Simulation summary

* Y4PtCu3 (space group Pmm2): r²SCAN+rVV10 DOS within ~0.4 eV of E_F 0.703 states/eV per atom
* AuAgIn (space group I4mm, No. 107), (110) face, d_slab = 7.6 Å: r²SCAN+SOC DOS within ~0.2 eV of E_F 0.365 states/eV per atom
* NaAg2Cl3 (space group I4/mmm, No. 139), (100) face, d_slab = 3.9 Å: HISS theoretical minimum direct band gap 4.362 eV
* CaYAuSeTe2 (space group Cmcm), Mg substituting for Au, 1 in 6: PET-OMat-S (machine-learned potential) substitution energy E_sub -1.01 eV
* CoPt3Cu4 (space group P-1): PBEsol V/N 12.9 A^3/atom
* BaCaCuBiO5 (space group P4mm), K substituting for Ca, 1 in 4: PBEsol+DMFT largest long-lived d-shell local moment in the paramagnetic state 0.010 μB, max. d-shell μ_inst 0.474 μB
* SiO2 (space group Ibam, No. 72): HSE06 theoretical maximum bandgap in the neighbourhood of the Fermi energy 7.518 eV, theoretical electronic gap between occupied and empty levels 7.518 eV; vs experiment: SiO2 (amorphous): band gap = 8.8 eV (photoconductivity threshold taken as the gap)
* CoNiCu4 (space group P3m1), (11-20) surface, 3.7 Å film: EAM (force field) surface formation energy 1.90 J/m2